Calculated properties

crystal  space group  method  θ_D from elastic constants [K]
Be4HgS5  R3m  GGA-PBEsol  447.2
LuScAsTe  No. 160  GGA-PBEsol  299.7
Sn11C  No. 156  GGA-PBEsol  193.1
Ag4TiTe4  No. 121  GGA-PBEsol  168.4
CoInSi  No. 11  r²SCAN  386.6
BaPbW2O8  I-4m2  N12  146.6
ScSe  P-6m2  r²SCAN  409.2
MgSc2SnN4  No. 121  GGA-PBEsol  457.5
NbW2Si6  No. 21  GGA-PBEsol  602.1
Mg2HgZnTe4  P-4m2  BEEF-vdW  171.4
Pt2AgIn  P4/mmm  LDA  278.8
WRu2Ni  No. 123  GGA-PBEsol  484.5